Calculated properties

When a sheet of Mo4S5Se2Te in Pm (1 layer) is calculated with LDA (remark: doubtful), the reciprocal of the direction-averaged inverse hole effective mass is 0.642 m0.

We ran r2SCAN+SOC on a phosphorus substitutional on tellurium in Co$_{2}$CuTe$_{4}$ in I4$_{1}$/amd, no. 141 (1 in 16) and found that its near-Fermi-level density of states (DOS, window half-width ≈ 0.4 eV) is 0.357 states/eV per atom.

When a (100) slab of W$_{4}$TaTi$_{3}$ in Cmm2, no. 35 (6.3 Å film) is calculated with MACE-MPA-0 (machine-learned potential), the specific surface energy is 2.8 J/m^2.

We ran r2SCAN+rVV10 on a (110) slab of SnNiPtSc in F$\bar{4}$3m, no. 216 (4.5 Å film) and found that its calculated bandgap energy is 0.0 eV.